A (10-10) slab of trigonal (SF3)(BF4) (P3_1, no. 144) was studied in r2SCAN+rVV10 (remark: perhaps lowered by a distortion), where its surface energy equals 0.18 J/m².
CdBeSe2 (I-42d) (carriers: holes) was studied in PBEsol, with the gap widened to HSE06's, where its electronic permittivity with the gap widened to HSE06's equals 6.0 and its static permittivity with the gap widened to HSE06's equals 9.3.